DFT results

HSE06 gives Hg4Se3Te (space group P3m1, no. 156) a computed Eg of 0.00 eV.
GW (G0W0 from HSE06) gives Tl3VO4 (space group Imm2) (-1.5% uniaxial strain along [100]) (remark: doubtful: the step to a band edge, which was taken from another method's bands, may not hold here) a computed Eg of 3.77 eV.
r2SCAN gives R-Nb2O5 (space group C2/m) a computed Eg of 2.73 eV. As measured, Nb2O5 (U3O8 type) has a band gap of 3.3 eV.
PBEsol+SOC gives Sc2B (space group R-3m) (on the lattice of Y2B) a computed Eg of 0.00 eV.
HSE06 predicts that hafnium gold carbide (Hf2AuC) (space group R3m, no. 160) has a computed Eg of 0.00 eV.
PBEsol predicts that Ga3AlN3Sb (space group Cm, no. 8) (on the lattice of In3AlN3Sb) has a computed Eg of 0.00 eV.
DD-RSH-CAM predicts that yttrium scandium indium nitride (YScIn2N4) (space group Pmm2, no. 25) has a computed Eg of 2.42 eV.
AM05 gives Ag2Ga2S3Te (space group C2) (-0.75% biaxial strain in the (010) plane) a computed Eg of 0.80 eV.
PBEsol+DMFT predicts that lanthanum manganese silicide (LaMnSi3) (space group I4mm, no. 107) has a computed Eg of 0.00 eV.
HSE06 predicts that LaTeO3F (space group P-1) (+0.5% uniaxial strain along [100]) has a computed Eg of 5.07 eV.
HSE06 gives MnCo2Sn3 intermetallic (space group Cmmm, no. 65) (+2% biaxial strain in the (100) plane, other dimensions held) (remark: doubtful: it relaxed to a cell whose proportions differ from the given one's by over 8%) a computed Eg of 0.00 eV.
evGW@r²SCAN predicts that B3NP2 (space group Imm2, no. 44) (+2.4% uniaxial strain along [001]) has a computed Eg of 1.80 eV.
HISS predicts that YV2Ga2 intermetallic (space group I4/mmm, no. 139) (at 20 GPa) has a computed Eg of 0.00 eV.
r2SCAN predicts that TiGeO4 (space group I41/a, no. 88) (on the lattice of HfGeO4) has a computed Eg of 2.60 eV.
r2SCAN predicts that titanium selenide (Ti2Se3) (space group R-3c, no. 167) (+1% biaxial strain in the (0001) plane) has a computed Eg of 0.00 eV.
r²SCAN+rVV10 predicts that Sn3S2Se4 (space group P-3m1, no. 164) has a computed Eg of 0.89 eV.
PBEsol+DMFT predicts that Y3Fe2Cd intermetallic (space group P4/mmm, no. 123) (on the lattice of Y3Fe2Zn) has a computed Eg of 0.00 eV.
PBEsol gives Pb5Ge2Si3 (space group Imm2, no. 44) a computed Eg of 0.00 eV.
r2SCAN gives WCu3 intermetallic (space group Pm-3m, no. 221) (on the lattice of WRu3) a computed Eg of 0.00 eV.
LAK gives ZrGeO4 (space group I41/a) (at 15 GPa) a computed Eg of 5.14 eV.
MS0 predicts that CsCl-type CoSi (space group Pm-3m) (+1% uniaxial strain along [001], other dimensions held) has a computed Eg of 0.00 eV.
HSE06 predicts that WVZrSnS8 (space group P-1) has a computed Eg of 0.00 eV.
WC gives zinc-blende HgSe (space group F-43m) (-3% biaxial strain in the (111) plane, other dimensions held) a computed Eg of 0.00 eV. When unstrained HgSe (F-43m) is measured, the band gap is 0.0 eV (zero-gap material).
r²SCAN0 predicts that CsYIn2I4Br2 (space group P1, no. 1) (+1% uniaxial strain along [001]) has a computed Eg of 3.83 eV.